Relaxed structures from a DFT study of Mg at the Σ7 (321)[-111] symmetric tilt grain boundary in fcc Ir

They can include metastable forms and reference structures, such as a clean host or a free molecule. Learned potentials proposed many of the starting structures, and made any amorphous part.

A periodic cell (Ir143Mg), relaxed in r2SCAN with the first 24 atoms held:
144
Lattice="8.8796 -4.1531 0 2.2199 8.3061 0 0 0 25.2326" pbc="T T T"
Ir 6.044 -2.515 0.535
Ir 3.824 1.638 0.535
Ir 1.605 5.791 0.535
Ir 3.997 -0.877 0.887
Ir 1.778 3.276 0.887
Ir 8.437 3.276 0.887
Ir 1.645 0.376 1.403
Ir 8.305 0.376 1.403
Ir 6.084 4.529 1.403
Ir 8.294 -2.226 1.959
Ir 6.074 1.927 1.959
Ir 3.854 6.08 1.959
Ir 4.964 -2.226 23.273
Ir 2.744 1.927 23.273
Ir 9.404 1.927 23.273
Ir 4.974 0.376 23.83
Ir 2.755 4.529 23.83
Ir 9.414 4.529 23.83
Ir 7.328 -0.877 24.346
Ir 5.107 3.276 24.346
Ir 2.888 7.429 24.346
Ir 0.495 1.638 24.697
Ir 7.154 1.638 24.697
Ir 4.934 5.791 24.697
Ir 6.106 -0.741 2.472
Ir 3.887 3.411 2.472
Ir 10.547 3.416 2.469
Ir 3.877 0.732 2.976
Ir 1.659 4.892 2.979
Ir 8.319 4.888 2.979
Ir 1.654 2.218 3.475
Ir 8.314 2.221 3.468
Ir 6.094 6.372 3.471
Ir 1.666 -0.439 4.001
Ir 8.333 -0.434 3.98
Ir 6.109 3.708 3.996
Ir 8.32 -3.114 4.508
Ir 6.103 1.036 4.51
Ir 3.889 5.189 4.505
Ir 6.109 -1.638 5.045
Ir 3.89 2.515 5.047
Ir 10.548 2.504 5.033
Ir 8.332 3.997 5.548
Ir 3.891 -0.161 5.554
Ir 1.667 3.989 5.553
Ir 8.317 1.328 6.04
Ir 6.079 5.476 6.03
Ir 1.644 1.332 6.051
Ir 8.33 -1.328 6.575
Ir 6.119 2.828 6.585
Ir 3.892 6.983 6.582
Ir 6.115 0.151 7.074
Ir 3.887 4.32 7.065
Ir 10.545 4.309 7.053
Ir 6.09 -2.521 7.576
Ir 3.88 1.637 7.578
Ir 1.656 5.793 7.575
Ir 3.898 -1.038 8.111
Ir 1.671 3.121 8.104
Ir 8.338 3.148 8.114
Ir 1.669 0.437 8.617
Ir 8.319 0.463 8.618
Ir 6.103 4.601 8.623
Ir 3.894 6.091 9.142
Mg 8.325 -2.209 9.18
Ir 6.114 1.942 9.151
Ir 6.103 -0.709 9.65
Ir 3.888 3.423 9.639
Ir 10.554 3.409 9.643
Ir 3.868 0.756 10.148
Ir 1.65 4.871 10.149
Ir 8.31 4.893 10.162
Ir 1.706 2.241 10.676
Ir 8.361 2.235 10.656
Ir 6.136 6.385 10.656
Ir 1.672 -0.364 11.202
Ir 8.346 -0.347 11.245
Ir 6.119 3.78 11.218
Ir 3.766 5.027 11.731
Ir 8.218 -3.288 11.763
Ir 5.971 0.863 11.755
Ir 6.181 -1.643 12.074
Ir 3.959 2.522 12.087
Ir 10.605 2.505 12.081
Ir 7.281 2.51 13.146
Ir 5.055 6.669 13.143
Ir 9.504 -1.634 13.151
Ir 2.666 0.877 13.501
Ir 9.333 0.884 13.522
Ir 7.109 5.032 13.505
Ir 5.019 -0.386 14.015
Ir 2.802 3.771 14.024
Ir 9.456 3.764 14.026
Ir 7.25 -1.932 14.572
Ir 5.029 2.223 14.569
Ir 2.81 6.376 14.574
Ir 0.554 0.738 15.087
Ir 7.215 0.737 15.089
Ir 4.997 4.893 15.086
Ir 2.786 -0.738 15.589
Ir 9.447 -0.741 15.597
Ir 7.224 3.416 15.59
Ir 5.007 -2.222 16.089
Ir 2.787 1.931 16.089
Ir 9.446 1.931 16.091
Ir 4.995 0.44 16.611
Ir 2.776 4.593 16.616
Ir 9.434 4.594 16.616
Ir 7.219 -1.042 17.121
Ir 5 3.111 17.119
Ir 2.78 7.265 17.12
Ir 0.552 1.635 17.661
Ir 7.212 1.635 17.659
Ir 4.993 5.788 17.659
Ir 2.773 0.156 18.165
Ir 9.433 0.157 18.167
Ir 7.213 4.309 18.166
Ir 5.006 -1.331 18.651
Ir 2.786 2.822 18.651
Ir 9.446 2.822 18.651
Ir 7.208 -2.828 19.198
Ir 4.988 1.325 19.196
Ir 2.768 5.479 19.198
Ir 0.56 -0.162 19.683
Ir 7.22 -0.161 19.682
Ir 5 3.991 19.682
Ir 9.442 -1.641 20.189
Ir 7.222 2.514 20.189
Ir 5.002 6.666 20.189
Ir 2.774 1.036 20.726
Ir 9.434 1.036 20.727
Ir 7.214 5.189 20.727
Ir 4.998 -0.445 21.234
Ir 2.779 3.707 21.234
Ir 9.439 3.708 21.235
Ir 7.206 -1.936 21.76
Ir 4.987 2.216 21.76
Ir 2.767 6.369 21.761
Ir 0.548 0.732 22.256
Ir 7.207 0.732 22.256
Ir 4.987 4.885 22.256
Ir 2.779 -0.742 22.759
Ir 9.438 -0.743 22.759
Ir 7.219 3.411 22.76

A periodic cell (Ir143Mg), relaxed in r2SCAN with the first 24 atoms held:
144
Lattice="8.8796 -4.1531 0 2.2199 8.3061 0 0 0 25.2326" pbc="T T T"
Ir 6.044 -2.515 0.535
Ir 3.824 1.638 0.535
Ir 1.605 5.791 0.535
Ir 3.997 -0.877 0.887
Ir 1.778 3.276 0.887
Ir 8.437 3.276 0.887
Ir 1.645 0.376 1.403
Ir 8.305 0.376 1.403
Ir 6.084 4.529 1.403
Ir 8.294 -2.226 1.959
Ir 6.074 1.927 1.959
Ir 3.854 6.08 1.959
Ir 4.964 -2.226 23.273
Ir 2.744 1.927 23.273
Ir 9.404 1.927 23.273
Ir 4.974 0.376 23.83
Ir 2.755 4.529 23.83
Ir 9.414 4.529 23.83
Ir 7.328 -0.877 24.346
Ir 5.107 3.276 24.346
Ir 2.888 7.429 24.346
Ir 0.495 1.638 24.697
Ir 7.154 1.638 24.697
Ir 4.934 5.791 24.697
Ir 6.112 -0.74 2.471
Ir 3.893 3.414 2.473
Ir 10.551 3.414 2.468
Ir 3.88 0.736 2.977
Ir 1.662 4.882 2.979
Ir 8.322 4.886 2.975
Ir 1.66 2.217 3.469
Ir 8.322 2.217 3.471
Ir 6.101 6.372 3.468
Ir 1.676 -0.44 3.995
Ir 8.333 -0.445 3.996
Ir 6.115 3.709 3.997
Ir 8.334 -3.115 4.508
Ir 6.11 1.036 4.505
Ir 3.894 5.196 4.511
Ir 6.121 -1.637 5.038
Ir 3.902 2.514 5.045
Ir 10.562 2.519 5.035
Ir 3.897 -0.158 5.549
Ir 1.683 3.999 5.532
Ir 8.342 3.989 5.543
Ir 1.669 1.331 6.038
Ir 8.329 1.325 6.032
Ir 6.12 5.482 6.03
Ir 8.352 -1.328 6.582
Ir 6.127 2.823 6.583
Ir 3.908 6.965 6.566
Ir 6.119 0.158 7.065
Ir 3.895 4.304 7.066
Ir 10.561 4.317 7.064
Ir 6.102 -2.526 7.563
Ir 3.884 1.638 7.59
Ir 1.68 5.787 7.566
Ir 3.907 -1.033 8.111
Ir 1.694 3.112 8.104
Ir 8.351 3.116 8.106
Ir 1.692 0.443 8.618
Ir 8.357 0.431 8.626
Ir 6.132 4.607 8.612
Ir 8.348 -2.222 9.134
Ir 6.137 1.934 9.146
Ir 3.914 6.082 9.134
Ir 6.154 -0.742 9.632
Ir 3.943 3.423 9.636
Ir 10.591 3.445 9.638
Ir 3.927 0.739 10.131
Ir 1.671 4.928 10.108
Ir 8.347 4.897 10.138
Ir 8.368 2.229 10.656
Ir 6.155 6.389 10.651
Mg 1.7 2.23 10.794
Ir 1.683 -0.437 11.175
Ir 8.373 -0.364 11.217
Ir 6.154 3.792 11.202
Ir 8.205 -3.298 11.744
Ir 6.02 0.863 11.723
Ir 3.744 4.971 11.743
Ir 6.182 -1.646 12.08
Ir 4.025 2.492 12.109
Ir 10.608 2.506 12.09
Ir 5.041 6.658 13.14
Ir 9.408 -1.63 13.196
Ir 7.263 2.517 13.153
Ir 2.603 0.88 13.45
Ir 9.305 0.881 13.518
Ir 7.094 5.035 13.502
Ir 4.992 -0.366 14.004
Ir 2.77 3.751 14.004
Ir 9.446 3.772 14.029
Ir 7.191 -1.935 14.605
Ir 5.021 2.224 14.603
Ir 2.79 6.371 14.571
Ir 0.528 0.738 15.1
Ir 7.193 0.739 15.093
Ir 4.971 4.89 15.084
Ir 2.759 -0.727 15.576
Ir 9.427 -0.732 15.611
Ir 7.211 3.422 15.592
Ir 4.976 -2.215 16.093
Ir 2.769 1.934 16.083
Ir 9.429 1.935 16.098
Ir 4.973 0.444 16.615
Ir 2.758 4.593 16.614
Ir 9.413 4.594 16.628
Ir 7.197 -1.036 17.132
Ir 4.984 3.118 17.127
Ir 2.763 7.263 17.128
Ir 0.537 1.635 17.663
Ir 7.197 1.638 17.663
Ir 4.974 5.792 17.657
Ir 2.757 0.158 18.164
Ir 9.418 0.159 18.173
Ir 7.197 4.314 18.169
Ir 4.989 -1.327 18.655
Ir 2.773 2.824 18.652
Ir 9.432 2.824 18.659
Ir 7.194 -2.826 19.202
Ir 4.976 1.327 19.197
Ir 2.754 5.479 19.2
Ir 0.55 -0.161 19.685
Ir 7.209 -0.159 19.688
Ir 4.989 3.996 19.683
Ir 9.432 -1.639 20.193
Ir 7.212 2.516 20.192
Ir 4.992 6.668 20.189
Ir 2.766 1.037 20.727
Ir 9.424 1.036 20.732
Ir 7.205 5.19 20.73
Ir 4.991 -0.443 21.235
Ir 2.772 3.708 21.234
Ir 9.431 3.709 21.238
Ir 7.201 -1.935 21.762
Ir 4.981 2.218 21.759
Ir 2.761 6.369 21.761
Ir 0.543 0.731 22.258
Ir 7.202 0.733 22.259
Ir 4.981 4.886 22.258
Ir 2.776 -0.742 22.76
Ir 9.436 -0.742 22.762
Ir 7.215 3.412 22.761

A periodic cell (Ir143Mg), relaxed in r2SCAN with the first 24 atoms held:
144
Lattice="8.8796 -4.1531 0 2.2199 8.3061 0 0 0 25.2326" pbc="T T T"
Ir 6.044 -2.515 0.535
Ir 3.824 1.638 0.535
Ir 1.605 5.791 0.535
Ir 3.997 -0.877 0.887
Ir 1.778 3.276 0.887
Ir 8.437 3.276 0.887
Ir 1.645 0.376 1.403
Ir 8.305 0.376 1.403
Ir 6.084 4.529 1.403
Ir 8.294 -2.226 1.959
Ir 6.074 1.927 1.959
Ir 3.854 6.08 1.959
Ir 4.964 -2.226 23.273
Ir 2.744 1.927 23.273
Ir 9.404 1.927 23.273
Ir 4.974 0.376 23.83
Ir 2.755 4.529 23.83
Ir 9.414 4.529 23.83
Ir 7.328 -0.877 24.346
Ir 5.107 3.276 24.346
Ir 2.888 7.429 24.346
Ir 0.495 1.638 24.697
Ir 7.154 1.638 24.697
Ir 4.934 5.791 24.697
Ir 6.107 -0.736 2.469
Ir 3.887 3.415 2.472
Ir 10.547 3.416 2.466
Ir 3.875 0.735 2.975
Ir 1.656 4.887 2.975
Ir 8.315 4.889 2.973
Ir 1.655 2.221 3.471
Ir 8.315 2.223 3.469
Ir 6.095 6.376 3.475
Ir 1.663 -0.442 4
Ir 8.326 -0.436 3.993
Ir 6.104 3.718 3.998
Ir 8.32 -3.108 4.5
Ir 6.099 1.044 4.504
Ir 3.881 5.195 4.506
Ir 6.108 -1.63 5.04
Ir 3.889 2.523 5.04
Ir 10.546 2.522 5.034
Ir 8.325 4.001 5.544
Ir 3.887 -0.145 5.557
Ir 1.668 3.999 5.554
Ir 1.655 1.337 6.033
Ir 8.314 1.337 6.025
Ir 6.095 5.49 6.038
Ir 8.332 -1.323 6.572
Ir 6.109 2.834 6.58
Ir 3.892 6.99 6.572
Ir 6.105 0.169 7.064
Ir 3.878 4.324 7.073
Ir 10.54 4.323 7.056
Ir 6.097 -2.51 7.569
Ir 3.872 1.637 7.568
Ir 1.66 5.803 7.561
Ir 3.886 -1.039 8.115
Ir 1.674 3.134 8.118
Ir 8.323 3.124 8.104
Ir 1.664 0.457 8.622
Ir 8.301 0.451 8.598
Ir 6.087 4.602 8.632
Ir 8.339 -2.207 9.13
Ir 6.1 1.946 9.136
Ir 3.897 6.098 9.15
Ir 6.121 -0.723 9.631
Ir 10.56 3.423 9.631
Ir 3.884 3.435 9.666
Ir 3.88 0.749 10.141
Ir 1.625 4.933 10.096
Ir 8.324 4.912 10.133
Ir 8.339 2.24 10.648
Ir 1.715 2.261 10.684
Ir 6.13 6.372 10.658
Ir 1.683 -0.369 11.216
Ir 8.362 -0.374 11.208
Ir 6.136 3.76 11.203
Ir 8.23 -3.223 11.689
Ir 6.016 0.88 11.713
Mg 3.653 5.024 11.871
Ir 6.171 -1.632 12.076
Ir 3.973 2.479 12.099
Ir 10.556 2.577 12.056
Ir 5.12 6.693 13.118
Ir 9.493 -1.629 13.159
Ir 7.297 2.505 13.152
Ir 2.66 0.881 13.533
Ir 9.38 0.891 13.527
Ir 7.117 5.022 13.497
Ir 5.047 -0.362 14.025
Ir 9.459 3.765 14.046
Ir 2.786 3.645 14.125
Ir 2.813 6.342 14.514
Ir 7.247 -1.934 14.572
Ir 5.037 2.222 14.571
Ir 0.555 0.724 15.092
Ir 7.226 0.728 15.085
Ir 4.989 4.895 15.05
Ir 9.441 -0.757 15.612
Ir 2.781 -0.746 15.595
Ir 7.225 3.416 15.591
Ir 5.002 -2.225 16.089
Ir 2.785 1.901 16.141
Ir 9.452 1.924 16.087
Ir 5.002 0.437 16.618
Ir 2.781 4.592 16.616
Ir 9.435 4.589 16.619
Ir 7.215 -1.05 17.126
Ir 5.003 3.117 17.123
Ir 2.784 7.253 17.12
Ir 0.552 1.625 17.67
Ir 7.215 1.632 17.656
Ir 4.989 5.783 17.658
Ir 2.776 0.147 18.172
Ir 9.435 0.155 18.17
Ir 7.212 4.308 18.167
Ir 9.446 2.818 18.65
Ir 5.004 -1.335 18.653
Ir 2.786 2.822 18.664
Ir 7.209 -2.832 19.2
Ir 4.993 1.325 19.198
Ir 2.769 5.477 19.204
Ir 0.561 -0.169 19.684
Ir 7.221 -0.164 19.683
Ir 5.001 3.989 19.687
Ir 9.44 -1.642 20.194
Ir 7.223 2.512 20.188
Ir 5.002 6.659 20.194
Ir 2.776 1.033 20.726
Ir 9.434 1.035 20.728
Ir 7.213 5.187 20.729
Ir 5 -0.446 21.235
Ir 2.779 3.706 21.238
Ir 9.439 3.706 21.236
Ir 7.207 -1.938 21.761
Ir 4.987 2.214 21.763
Ir 2.766 6.369 21.765
Ir 0.548 0.731 22.256
Ir 7.206 0.732 22.257
Ir 4.986 4.882 22.26
Ir 2.78 -0.744 22.758
Ir 9.438 -0.742 22.761
Ir 7.219 3.41 22.76

A periodic cell (Ir143Mg), relaxed in r2SCAN with the first 24 atoms held:
144
Lattice="8.8796 -4.1531 0 2.2199 8.3061 0 0 0 25.2326" pbc="T T T"
Ir 6.044 -2.515 0.535
Ir 3.824 1.638 0.535
Ir 1.605 5.791 0.535
Ir 3.997 -0.877 0.887
Ir 1.778 3.276 0.887
Ir 8.437 3.276 0.887
Ir 1.645 0.376 1.403
Ir 8.305 0.376 1.403
Ir 6.084 4.529 1.403
Ir 8.294 -2.226 1.959
Ir 6.074 1.927 1.959
Ir 3.854 6.08 1.959
Ir 4.964 -2.226 23.273
Ir 2.744 1.927 23.273
Ir 9.404 1.927 23.273
Ir 4.974 0.376 23.83
Ir 2.755 4.529 23.83
Ir 9.414 4.529 23.83
Ir 7.328 -0.877 24.346
Ir 5.107 3.276 24.346
Ir 2.888 7.429 24.346
Ir 0.495 1.638 24.697
Ir 7.154 1.638 24.697
Ir 4.934 5.791 24.697
Ir 6.106 -0.74 2.471
Ir 3.885 3.415 2.471
Ir 10.546 3.414 2.469
Ir 3.875 0.736 2.975
Ir 1.655 4.888 2.977
Ir 8.313 4.888 2.974
Ir 1.651 2.222 3.473
Ir 8.311 2.218 3.474
Ir 6.092 6.374 3.472
Ir 1.661 -0.438 3.995
Ir 8.321 -0.438 3.994
Ir 6.1 3.714 3.996
Ir 8.317 -3.108 4.499
Ir 6.093 1.04 4.504
Ir 3.875 5.194 4.504
Ir 6.103 -1.631 5.044
Ir 3.883 2.52 5.042
Ir 10.545 2.528 5.043
Ir 3.881 -0.153 5.543
Ir 8.318 4 5.54
Ir 1.66 3.999 5.55
Ir 1.647 1.337 6.035
Ir 8.31 1.339 6.017
Ir 6.088 5.484 6.032
Ir 8.322 -1.321 6.584
Ir 6.107 2.826 6.581
Ir 3.889 6.986 6.578
Ir 6.096 0.169 7.069
Ir 3.876 4.318 7.067
Ir 10.531 4.313 7.053
Ir 6.094 -2.504 7.566
Ir 3.869 1.643 7.57
Ir 1.652 5.8 7.568
Ir 3.858 -1.04 8.1
Ir 1.647 3.127 8.122
Ir 8.319 3.123 8.099
Ir 1.645 0.458 8.618
Ir 8.303 0.457 8.612
Ir 6.094 4.603 8.615
Ir 8.317 -2.207 9.131
Ir 3.889 6.104 9.137
Ir 6.111 1.933 9.153
Ir 6.081 -0.73 9.631
Ir 3.879 3.426 9.643
Ir 10.535 3.433 9.639
Ir 3.864 0.752 10.127
Ir 1.664 4.918 10.113
Ir 8.318 4.928 10.132
Ir 8.338 2.268 10.647
Ir 1.671 2.24 10.66
Ir 6.113 6.381 10.659
Ir 1.684 -0.367 11.22
Ir 6.118 3.771 11.222
Mg 8.353 -0.312 11.287
Ir 8.218 -3.234 11.73
Ir 5.925 0.869 11.747
Ir 3.754 5.04 11.731
Ir 6.15 -1.649 12.074
Ir 3.928 2.537 12.081
Ir 10.598 2.534 12.06
Ir 7.313 2.469 13.136
Ir 9.535 -1.625 13.165
Ir 5.07 6.655 13.151
Ir 2.692 0.865 13.503
Ir 7.113 4.995 13.505
Ir 9.432 0.96 13.644
Ir 5.032 -0.391 14.028
Ir 2.819 3.769 14.039
Ir 9.469 3.757 14.027
Ir 7.271 -1.929 14.562
Ir 5.049 2.209 14.566
Ir 2.821 6.375 14.568
Ir 0.571 0.727 15.098
Ir 7.242 0.726 15.089
Ir 5.015 4.889 15.101
Ir 9.459 -0.752 15.613
Ir 2.804 -0.743 15.595
Ir 7.234 3.41 15.591
Ir 5.024 -2.229 16.09
Ir 2.801 1.922 16.091
Ir 9.455 1.927 16.142
Ir 5.015 0.435 16.623
Ir 2.795 4.585 16.626
Ir 9.448 4.593 16.615
Ir 7.233 -1.05 17.121
Ir 5.011 3.101 17.121
Ir 2.795 7.263 17.122
Ir 0.564 1.625 17.671
Ir 7.222 1.629 17.665
Ir 5.004 5.783 17.665
Ir 2.785 0.151 18.17
Ir 9.444 0.152 18.185
Ir 7.222 4.305 18.167
Ir 5.017 -1.336 18.654
Ir 2.796 2.816 18.655
Ir 9.455 2.821 18.658
Ir 7.217 -2.833 19.201
Ir 4.998 1.32 19.201
Ir 2.78 5.477 19.202
Ir 0.569 -0.168 19.688
Ir 7.227 -0.167 19.688
Ir 5.008 3.988 19.684
Ir 9.449 -1.644 20.195
Ir 7.23 2.512 20.192
Ir 5.01 6.663 20.193
Ir 2.78 1.033 20.73
Ir 9.442 1.035 20.732
Ir 7.221 5.186 20.727
Ir 5.004 -0.448 21.236
Ir 2.785 3.704 21.237
Ir 9.444 3.707 21.242
Ir 7.211 -1.939 21.763
Ir 4.992 2.214 21.762
Ir 2.771 6.368 21.765
Ir 0.552 0.73 22.258
Ir 7.21 0.732 22.258
Ir 4.99 4.883 22.257
Ir 2.782 -0.743 22.763
Ir 9.441 -0.744 22.762
Ir 7.221 3.411 22.762

A periodic cell (Ir143Mg), relaxed in r2SCAN with the first 24 atoms held:
144
Lattice="8.8796 -4.1531 0 2.2199 8.3061 0 0 0 25.2326" pbc="T T T"
Ir 6.044 -2.515 0.535
Ir 3.824 1.638 0.535
Ir 1.605 5.791 0.535
Ir 3.997 -0.877 0.887
Ir 1.778 3.276 0.887
Ir 8.437 3.276 0.887
Ir 1.645 0.376 1.403
Ir 8.305 0.376 1.403
Ir 6.084 4.529 1.403
Ir 8.294 -2.226 1.959
Ir 6.074 1.927 1.959
Ir 3.854 6.08 1.959
Ir 4.964 -2.226 23.273
Ir 2.744 1.927 23.273
Ir 9.404 1.927 23.273
Ir 4.974 0.376 23.83
Ir 2.755 4.529 23.83
Ir 9.414 4.529 23.83
Ir 7.328 -0.877 24.346
Ir 5.107 3.276 24.346
Ir 2.888 7.429 24.346
Ir 0.495 1.638 24.697
Ir 7.154 1.638 24.697
Ir 4.934 5.791 24.697
Ir 6.107 -0.742 2.47
Ir 3.887 3.411 2.473
Ir 10.547 3.408 2.48
Ir 3.875 0.729 2.975
Ir 1.655 4.881 2.974
Ir 8.312 4.884 2.977
Ir 1.655 2.215 3.469
Ir 8.311 2.213 3.47
Ir 6.094 6.366 3.474
Ir 1.671 -0.439 4.002
Ir 8.328 -0.445 4.001
Ir 6.107 3.706 3.999
Ir 8.32 -3.117 4.504
Ir 6.1 1.033 4.503
Ir 3.881 5.185 4.507
Ir 6.109 -1.646 5.04
Ir 3.888 2.511 5.045
Ir 10.551 2.515 5.022
Ir 3.896 -0.164 5.555
Ir 1.665 3.988 5.554
Ir 8.328 3.981 5.554
Ir 1.653 1.314 6.032
Ir 8.314 1.32 6.04
Ir 6.093 5.471 6.038
Ir 8.336 -1.335 6.577
Ir 6.113 2.812 6.587
Ir 3.892 6.964 6.584
Ir 6.089 0.141 7.066
Ir 3.869 4.305 7.075
Ir 10.541 4.299 7.07
Ir 6.1 -2.527 7.574
Ir 3.875 1.628 7.575
Ir 1.657 5.784 7.566
Ir 3.891 -1.044 8.107
Ir 1.669 3.111 8.112
Ir 8.338 3.092 8.124
Ir 1.659 0.43 8.615
Ir 8.315 0.435 8.619
Ir 6.102 4.581 8.621
Ir 8.337 -2.208 9.138
Ir 6.122 1.918 9.15
Ir 3.893 6.071 9.119
Ir 6.112 -0.739 9.646
Ir 3.904 3.4 9.643
Ir 10.55 3.396 9.646
Ir 3.877 0.736 10.142
Ir 8.322 4.881 10.137
Mg 1.655 4.835 10.224
Ir 1.668 2.166 10.67
Ir 8.343 2.221 10.682
Ir 6.123 6.36 10.664
Ir 1.688 -0.447 11.193
Ir 8.315 -0.423 11.211
Ir 6.127 3.76 11.206
Ir 8.216 -3.26 11.709
Ir 5.981 0.87 11.731
Ir 3.811 5.071 11.743
Ir 6.155 -1.653 12.085
Ir 3.933 2.533 12.075
Ir 10.621 2.547 12.111
Ir 9.51 -1.643 13.15
Ir 7.277 2.521 13.153
Ir 5.08 6.69 13.168
Ir 2.672 0.89 13.511
Ir 9.31 0.866 13.454
Ir 7.101 5.033 13.507
Ir 5.028 -0.361 14.027
Ir 2.797 3.797 14.014
Ir 9.446 3.782 14.036
Ir 7.254 -1.917 14.573
Ir 5.027 2.238 14.569
Ir 2.827 6.392 14.583
Ir 0.552 0.747 15.085
Ir 7.218 0.752 15.089
Ir 4.994 4.904 15.094
Ir 2.789 -0.719 15.601
Ir 9.446 -0.713 15.582
Ir 7.228 3.429 15.593
Ir 5.01 -2.21 16.09
Ir 2.786 1.945 16.088
Ir 9.453 1.943 16.08
Ir 4.997 0.454 16.616
Ir 2.773 4.601 16.615
Ir 9.437 4.607 16.617
Ir 7.222 -1.029 17.122
Ir 5.001 3.123 17.121
Ir 2.781 7.277 17.124
Ir 0.553 1.648 17.657
Ir 7.214 1.645 17.66
Ir 4.993 5.798 17.664
Ir 2.776 0.168 18.168
Ir 9.434 0.166 18.166
Ir 7.213 4.317 18.167
Ir 9.448 2.832 18.65
Ir 5.007 -1.321 18.651
Ir 2.785 2.831 18.65
Ir 7.209 -2.819 19.198
Ir 4.99 1.335 19.199
Ir 2.769 5.487 19.198
Ir 0.562 -0.152 19.683
Ir 7.221 -0.154 19.682
Ir 5.001 3.998 19.683
Ir 9.442 -1.633 20.189
Ir 7.222 2.52 20.19
Ir 5.003 6.674 20.19
Ir 2.775 1.042 20.728
Ir 9.435 1.042 20.726
Ir 7.215 5.195 20.726
Ir 4.999 -0.441 21.235
Ir 2.779 3.713 21.235
Ir 9.439 3.712 21.233
Ir 7.207 -1.932 21.761
Ir 4.987 2.221 21.761
Ir 2.767 6.374 21.761
Ir 0.547 0.736 22.257
Ir 7.207 0.735 22.257
Ir 4.988 4.889 22.256
Ir 2.779 -0.739 22.761
Ir 9.439 -0.739 22.76
Ir 7.219 3.413 22.76

A periodic cell (Ir143Mg), relaxed in r2SCAN with the first 24 atoms held:
144
Lattice="8.8796 -4.1531 0 2.2199 8.3061 0 0 0 25.2326" pbc="T T T"
Ir 6.044 -2.515 0.535
Ir 3.824 1.638 0.535
Ir 1.605 5.791 0.535
Ir 3.997 -0.877 0.887
Ir 1.778 3.276 0.887
Ir 8.437 3.276 0.887
Ir 1.645 0.376 1.403
Ir 8.305 0.376 1.403
Ir 6.084 4.529 1.403
Ir 8.294 -2.226 1.959
Ir 6.074 1.927 1.959
Ir 3.854 6.08 1.959
Ir 4.964 -2.226 23.273
Ir 2.744 1.927 23.273
Ir 9.404 1.927 23.273
Ir 4.974 0.376 23.83
Ir 2.755 4.529 23.83
Ir 9.414 4.529 23.83
Ir 7.328 -0.877 24.346
Ir 5.107 3.276 24.346
Ir 2.888 7.429 24.346
Ir 0.495 1.638 24.697
Ir 7.154 1.638 24.697
Ir 4.934 5.791 24.697
Ir 6.107 -0.741 2.471
Ir 3.89 3.413 2.471
Ir 10.548 3.414 2.472
Ir 3.878 0.73 2.976
Ir 1.657 4.888 2.974
Ir 8.315 4.885 2.976
Ir 1.66 2.223 3.477
Ir 8.318 2.218 3.476
Ir 6.097 6.37 3.475
Ir 1.671 -0.443 4.002
Ir 8.33 -0.444 3.996
Ir 6.109 3.711 3.995
Ir 8.327 -3.112 4.492
Ir 6.106 1.033 4.502
Ir 3.884 5.193 4.507
Ir 6.116 -1.641 5.048
Ir 3.904 2.516 5.044
Ir 10.552 2.515 5.045
Ir 1.672 3.981 5.541
Ir 3.895 -0.164 5.554
Ir 8.334 3.994 5.551
Ir 1.662 1.328 6.033
Ir 8.324 1.331 6.033
Ir 6.103 5.478 6.039
Ir 8.342 -1.328 6.588
Ir 6.103 2.815 6.57
Ir 3.89 6.982 6.597
Ir 6.114 0.158 7.068
Ir 3.886 4.316 7.065
Ir 10.549 4.316 7.056
Ir 6.119 -2.527 7.585
Ir 3.892 1.642 7.571
Ir 1.666 5.779 7.569
Ir 3.894 -1.041 8.119
Ir 1.674 3.114 8.112
Ir 8.316 3.107 8.12
Ir 1.681 0.448 8.614
Ir 8.339 0.476 8.624
Ir 6.125 4.586 8.616
Ir 6.122 1.935 9.144
Ir 3.908 6.08 9.135
Ir 8.341 -2.204 9.153
Ir 6.124 -0.731 9.65
Ir 3.9 3.42 9.634
Mg 10.57 3.428 9.596
Ir 3.894 0.747 10.138
Ir 8.317 4.912 10.134
Ir 1.665 4.907 10.154
Ir 1.698 2.212 10.656
Ir 8.346 2.213 10.68
Ir 6.13 6.386 10.671
Ir 1.722 -0.353 11.228
Ir 8.349 -0.385 11.212
Ir 6.141 3.777 11.207
Ir 3.79 5.043 11.702
Ir 8.215 -3.324 11.752
Ir 5.982 0.858 11.754
Ir 6.176 -1.649 12.087
Ir 3.953 2.524 12.077
Ir 10.649 2.497 12.078
Ir 9.494 -1.639 13.142
Ir 7.269 2.516 13.153
Ir 5.051 6.667 13.164
Ir 2.669 0.89 13.516
Ir 9.308 0.882 13.504
Ir 7.096 5.03 13.504
Ir 5.012 -0.381 14.02
Ir 2.785 3.777 14.015
Ir 9.45 3.767 14.009
Ir 7.238 -1.928 14.576
Ir 5.016 2.225 14.57
Ir 2.799 6.384 14.585
Ir 0.547 0.743 15.082
Ir 7.204 0.741 15.093
Ir 4.984 4.891 15.09
Ir 2.78 -0.733 15.596
Ir 9.436 -0.732 15.587
Ir 7.217 3.419 15.593
Ir 5 -2.219 16.089
Ir 2.777 1.938 16.093
Ir 9.438 1.934 16.091
Ir 4.987 0.443 16.615
Ir 2.767 4.597 16.613
Ir 9.427 4.595 16.611
Ir 7.213 -1.039 17.123
Ir 4.993 3.114 17.12
Ir 2.773 7.269 17.123
Ir 0.545 1.637 17.656
Ir 7.205 1.637 17.66
Ir 4.986 5.79 17.66
Ir 2.766 0.16 18.168
Ir 9.426 0.158 18.166
Ir 7.207 4.311 18.167
Ir 5 -1.329 18.651
Ir 2.78 2.825 18.651
Ir 9.44 2.825 18.652
Ir 7.203 -2.826 19.196
Ir 4.983 1.327 19.198
Ir 2.763 5.481 19.198
Ir 0.556 -0.159 19.683
Ir 7.216 -0.16 19.683
Ir 4.996 3.993 19.682
Ir 9.438 -1.638 20.188
Ir 7.218 2.515 20.189
Ir 4.998 6.668 20.19
Ir 2.771 1.037 20.728
Ir 9.43 1.037 20.727
Ir 7.21 5.19 20.727
Ir 4.995 -0.444 21.235
Ir 2.776 3.709 21.235
Ir 9.435 3.709 21.235
Ir 7.204 -1.936 21.759
Ir 4.984 2.217 21.76
Ir 2.764 6.37 21.76
Ir 0.545 0.733 22.257
Ir 7.206 0.732 22.257
Ir 4.986 4.886 22.257
Ir 2.777 -0.741 22.759
Ir 9.437 -0.741 22.76
Ir 7.217 3.411 22.76
